Computed values

compound  case  method  work function [eV]
TiZrTe₄  ultrathin sheet, +2.4% in-plane biaxial strain  DFT (PBE)  4.93